According to HSE06, Ga on Hf's site next to a vacancy of O in HfZrO4 (Pc) (on the O site with 2 Hf + 1 Zr neighbours at a mean 2.11 Å, net spin 1 μB at charge -2 and 0 μB at charge -3) (remark: it has rearranged away from the named sites; the host also self-traps holes; such values missed their lab check) has an emission width at 0 K (hole capture at charge -3) of 0.45 eV. At the PBEsol on rescaled r2SCAN geometries level, the B_i-O_i defect pair in Ru (elemental ruthenium) (P6_3/mmc) (96-site supercell, B–O distance 4.14 Å, no shared host neighbors, B coordinated by 6 Ru and O by 4 Ru) (remark: not checked against measurements; may not be converged with the cell's size) shows a binding energy (positive if they attract) of 0.048 eV. At the PBEsol level, a periodically ordered alloy containing 1 Se_Si per 16 Si lattice sites in Si (elemental silicon) (Fd-3m) (modeled as electrically neutral Si15Se in a R3m cell) (remark: a metastable form, as the cell has a lower one with no load) shows a mean lattice constant a (of the host's cell) of 5.445 Å, a mean cell angle α (of the host's cell) of 89.41 degrees, a mean cell angle β (of the host's cell) of 89.41 degrees and a mean cell angle γ (of the host's cell) of 89.41 degrees. At the RPBE at r2SCAN's lattice level, a H interstitial defect paired with a Si monovacancy in 3C-carborundum (F-43m) (3C polytype, charge -1, C3v symmetry, local vibrational mode: the highest of 2, mainly a stretch of C-H) shows a harmonic wavenumber of 2969 cm-1. According to HSE06 on r2SCAN geometries, an O atom (of a hydroxyl; neighbours In at 2.01 Å (which has 5 O), In at 2.16 Å (6 O), In at 2.49 Å (5 O); H at 1.043 Å; 1.04 Å from the defect) at interstitial H (charge +1; as a hydroxyl; nearest metals In at 2.5 Å, In at 2.6 Å, In at 2.6 Å, In at 2.7 Å and In at 3.2 Å) in amorphous In-Ga-Zn-O (In:Ga:Zn = 10:1:1) (remark: such values missed their lab check; a learned potential made the glass; the sign means little, as η is near 1) has a quadrupole coupling C_Q of ¹⁷O of -3.38 MHz and a field-gradient asymmetry η of 0.95. At the r2SCAN ΔSCF on r2SCAN+rVV10 geometries level, a C atom (in C8H25N4Zr; bonded to 3 H and N; one of 8 alike) of reacted Zr(NMe2)4 (turned into C8H25N4Zr (with H from the slab, on O)) on OH-terminated amorphous Al2O3 (7.2 OH nm⁻²) (adsorbed at a surface density of 0.45 × 10¹⁴ per cm²) (remark: not checked against measurements; one small patch, and a learned potential made the glass; the surface is metastable, as it has a lower form; other products may be lower) shows a core-level C 1s binding-energy shift (relative to C bonded to 3 H and N in gaseous Zr(NMe2)4, a mean over 8 such atoms) of -0.55 eV, an initial-state part of the C 1s shift (relative to C bonded to 3 H and N in gaseous Zr(NMe2)4, a mean over 8 such atoms) of 0.03 eV and a final-state (screening) part of the C 1s shift (relative to C bonded to 3 H and N in gaseous Zr(NMe2)4, a mean over 8 such atoms) of -0.58 eV. According to PBEsol ΔSCF on r2SCAN+rVV10 geometries, an N atom (in a molecule with no bond to the surface; bonded to 2 C and Hf; accepting an H bond from O; one of 3 alike) of intact adsorbed HfCp(NMe2)3 on OH-terminated α-cristobalite SiO2(101) bearing 4.9 single Si–OH groups per square nanometer (adsorbed at a surface density of 0.61 × 10¹⁴ per cm²) (remark: not checked against measurements) has a core-level N 1s binding-energy shift (relative to N bonded to 2 C and Hf in gaseous HfCp(NMe2)3, a mean over 3 such atoms) of 0.71 eV. According to r2SCAN with semicore states, an In atom (bonded to 6 O at 2.04 to 2.44 Å) in a-In-Zn-O (cation ratio In:Zn = 5:1) (pristine structure from quench run 7) (remark: such values missed their lab check, which had only other elements; a learned potential made the glass) has a quadrupole coupling C_Q of ¹¹⁵In of -392 MHz. According to r2SCAN with HSE06 band edges, Fe on Y's site in cubic Y2O3 (Ia-3) (on the 8a site with 6 O neighbours at a mean 2.28 Å) (remark: less sure for a partly filled d or f shell; the carriers may be the host's own; a charge may not be stable; the host's gap may be too narrow; this method missed its lab check) has a transition level above valence band (-1/-2) of 5.29 eV and a transition level below conduction band (-1/-2) of 0.37 eV. According to r2SCAN, nitrogen trapped by the ruthenium vacancy in RuO2 (ruthenium oxide) (P4_2/mnm) (N neighboring 1 O, after a single O hop from its own site to one normally held by Ru) (remark: run without spin, though r2SCAN would give the crystal moments) has a shortest N-O distance of 1.18 Å and a distance of N from the nearest ideal O site (a vacated one) of 0.10 Å. According to RPBE//r2SCAN+rVV10, the reaction Ge-H* + Si2Cl6 → Ge-Si(SiCl3)Cl2* + HCl (ligand exchange on a hydrogen-ended surface; SiCl3 = trichlorosilyl) on Ge(111), with one H on each top Ge atom (slab model with a 1.25 nm² lateral cell) (remark: not checked against measurements) has an adsorption energy before reaction (negative if bound) of 0.37 eV, a reaction energy (from the separated reactants to the separated products) of 1.06 eV, a reaction energy (from the separated reactants to the adsorbed products, before desorption) of 1.10 eV and a desorption energy of the gaseous product of -0.04 eV. At the ωB97M-V/SMD//B3LYP-D4 level, the aqueous cleavage of the Si-Si bond of Si(SiH3)(OH)2-SiH3 (a cluster model of silicon) by F⁻ (4 further explicit waters, etchant at 1 mol/L, associative path) (remark: this method missed its lab check) shows an electronic energy of the product complex relative to the separated reactants of -149.3 kJ/mol. According to HISS, Ga_Al near the Al2O3/cation-terminated In0.5Ga0.5As(001) interface (2.0 Å into the amorphous Al2O3 from interface 2, the lower cation-terminated (001) face of In0.5Ga0.5As against Al2O3, at a site bonded to 4 O) (remark: one site in one model; shallow levels aren't counted; includes a wider rearrangement of the stack) has a stable charge across the gap of In0.5Ga0.5As of 0.00 e. According to RPBE//rev-vdW-DF2, the bond-breaking step CH3CH2I* → CH3CHI* + H* on iodine-precovered rhodium (111), 5.0 I nm⁻² (slab area 1.01 × 10⁻¹⁴ cm² per cell) has a reverse activation barrier from the separately adsorbed products of 0.62 eV and an energy of the transition state relative to the gas-phase reactant of 2.07 eV. According to r2SCAN+rVV10, the reaction Hf(acnac)3* + F* → Hf vacancy + HfF(acnac)3(g) (acnac = 4-iminopent-2-en-2-olate) at a top Hf atom (originally bonded to 6 F) on (100) HfF4 (periodic surface cell, 1.52 nm² in area) (remark: not checked against measurements; a state may be metastable) has a desorption energy of the etch product of 3.48 eV. At the HSE06 level, Al-site Zr in ordered Ga0.25Al0.75P (P-43m) (alloy with an ordered atomic arrangement) (remark: this method missed its lab check on levels) shows a zero phonon line (hole capture at charge 0) of 1.60 eV, a relaxation energy (hole capture at charge 0) of 0.12 eV, an emission peak if radiative (hole capture at charge 0) of 1.48 eV and an emission width at 300 K (hole capture at charge 0) of 0.19 eV. According to r2SCAN, Ru-site Os in RuAl (ruthenium monoaluminide) (Pm-3m) (remark: not checked against measurements) has a solution energy (against bulk Os and bulk Ru) of 0.54 eV. According to r2SCAN+rVV10, the reaction Ge-O + HCl → Ge-Cl + H-O of one molecule with one Ge-O bond in amorphous GeO2 network (arithmetic mean across 3 typical bonds) (remark: this method missed its lab check on reaction energies; a learned potential made the glass; at some sites the attacked bond doesn't fully break) has a reaction energy (from the free gas and the empty glass, negative if favourable) of 0.39 eV. According to r2SCAN-D4//ωB97X-D3(BJ), the product complex of the gas-phase protolysis Ti(N(CH3)2)4 + CH3CH(CH3)OH → Ti(CH3CH(CH3)O)(N(CH3)2)3 + HN(CH3)2 (total electron spin 0) (remark: not checked against measurements) has an enthalpy at 298 K relative to the separated reactants of -104.6 kJ/mol. At the ωB97M-V with measured sublimation enthalpies and rev-vdW-DF2's formation energy of the solid level, the reaction Ti(C6H6)2(g) + 2 SiHCl3(g) + 4 H2(g) → TiSi2(s) + 4/3 C6H6(g) + 2 C2H4(g) + 6 HCl(g) (remark: this method missed its lab check) shows a reaction enthalpy at 298 K of 2.56 eV. According to CCSD(T)//ωB97X-D3(BJ), the gas-phase dissociation MoCp(OH)2 → Mo(OH)2 + Cp (remark: not checked against measurements; a ground state's spin is unsure) has a bond dissociation energy at 0 K of 3.67 eV. According to r2SCAN, a Zn monovacancy paired with Zn-site Al in wurtzite zinc monoxide (charge -1, C1 symmetry, local vibrational mode: the highest of 7 found about its light atoms, mainly a stretch of O-Al) (remark: its lab check passed, but had no case like this; the defect has a further local mode, which wasn't calculated) has a harmonic wavenumber of 806 cm-1 and a harmonic wavenumber (¹⁸O in place of ¹⁶O at an O 1.73 Å from the defect's Al) of 779 cm-1. At the r2SCAN+rVV10 level, one Kr atom in amorphous LaAlO3 network (at one cell's bottleneck, in a ring of 1 Al, 4 La and 5 O atoms, centred 1.32 Å from the nearest atom of the undisturbed glass, closest contact Kr to O 2.73 Å) (remark: not checked against measurements; a learned potential made the glass; bonds of the glass change; a lower path may be missing; counted from a lower form of the glass) shows a barrier to diffusion (highest point of the easiest path through the glass, relative to the lowest site) of 3.93 eV. At the harmonic transition-state theory on RPBE//rev-vdW-DF2 level, the reaction Hf(HCl)NCl* → HfNCl* + HCl* on Hf/N-terminated HfN(100) (remark: freeing the products takes more than this barrier; a reactant or product has no intact minimum) shows a log10 of the forward rate constant in s⁻¹ (200 °C) of 11.0, a log10 of the forward rate constant in s⁻¹ (300 °C) of 11.4 and a log10 of the forward rate constant in s⁻¹ (400 °C) of 11.6. At the r2SCAN level, an O atom (bonded to 4 Zn; 2.79 Å from the defect) at interstitial H (charge -1; as H on metal; nearest metals Zn at 1.7 Å, Zn at 1.7 Å, Zn at 2.2 Å, Zn at 2.8 Å and Zn at 3.4 Å) in a-Ga-Zn-O (cation ratio Ga:Zn = 1:5) (remark: such values missed their lab check; a learned potential made the glass; usually not the lowest form at this charge) shows a quadrupole coupling C_Q of ¹⁷O of -1.86 MHz and a field-gradient asymmetry η of 0.84. According to PBEsol, anatase TiO2:Mg,Sb (1 Mg and 2 Sb at Ti sites, 16-formula-unit cell) (most stable configuration found, fully relaxed cell, C2 symmetry, ideal anatase axes with a ≤ b) (remark: the same calculation in PBEsol on the r2SCAN+rVV10 structure missed its lab check) has an optical permittivity along a of 6.01, an optical permittivity along b of 6.01 and an optical permittivity along c of 5.72. According to binary-encounter-Bethe (BEB) theory on G0W0 levels//ωB97X-D3(BJ), gaseous CuF(OH) (name: fluoro(hydroxo)copper) (remark: not checked against measurements) has a peak total electron-impact ionization cross section of 6.43 Å² and an electron energy at the peak of the ionization cross section of 122 eV. At the r2SCAN level, an O vacancy with 2 N in place of 2 O beside it near the interface of monoclinic HfO2(001) on amorphous SiO2 (0.2 Å inside the m-HfO2 layer, measured from interface 1) (remark: one site in one model; involves a charge at which two N have bonded as N2 or its anion; the defect moves or rebonds away from this site; includes a wider rearrangement of the stack; its depth differs with its charge; the same calculation in HSE06 missed its lab check) shows a transition level above valence band of monoclinic HfO2 (+6/+2) of 1.44 eV. According to harmonic transition-state theory on optB88-vdW//rev-vdW-DF2, TaBr5(ads) → TaBr4(ads) + Br(ads) on Al-terminated Al3Ta(110) at an Br precoverage of 7.2 nm⁻² (slab area 1.4 × 10⁻¹⁴ cm² per cell) (remark: the same calculation in rev-vdW-DF2 missed its lab check on clean surfaces' barriers; the layer has a lower arrangement that the search missed; the surface itself rearranges; the layer rearranges into a higher form than its reference, and a lower one may exist; may include a further rebuilding of the surface; only an estimate, as no saddle converged; may be too fast, as any rise to the separated fragments isn't counted) has a log10 of the reaction probability per collision from the gas (300 °C, if the layer doesn't block it) of -8.4. At the LAK on r2SCAN geometries level, a Ga atom (bonded to 4 O; 3.98 Å from the defect) at interstitial H (charge -1; as a hydroxyl; nearest metals Ga at 2.5 Å, Zn at 2.6 Å, Ga at 2.7 Å, Zn at 2.7 Å and Zn at 2.7 Å) in a-Ga-Zn-O (cation ratio Ga:Zn = 1:2) (remark: such values missed their lab check; a learned potential made the glass; metals trap two of the electrons, and in HSE06 such forms are almost never as stable as charge +1) shows a quadrupole coupling C_Q of ⁷¹Ga of -12.1 MHz. At the r2SCAN ΔSCF on r2SCAN+rVV10 geometries level, a Si atom (bonded to 3 H and N, and to N of the surface) of intact adsorbed SiH3(NMe2) on clean TiN(100) surface (adsorbed at a surface density of 0.86 × 10¹⁴ per cm²) (remark: not checked against measurements) shows a core-level Si 2p3/2 binding-energy shift (relative to Si bonded to 3 H and N in gaseous SiH3(NMe2), after adding the adsorbate-free surface's work function) of -2.32 eV, an initial-state part of the Si 2p3/2 shift (relative to Si bonded to 3 H and N in gaseous SiH3(NMe2), after adding the adsorbate-free surface's work function) of 0.48 eV and a final-state (screening) part of the Si 2p3/2 shift (relative to Si bonded to 3 H and N in gaseous SiH3(NMe2), after adding the adsorbate-free surface's work function) of -2.80 eV. According to RPBE//rev-vdW-DF2, the surface reaction Al(CH3)Cl* → AlCl* + CH3* on θ-phase CuAl2(101) (Al/Cu termination) has an activation barrier from the adsorbed reactant of 0.63 eV.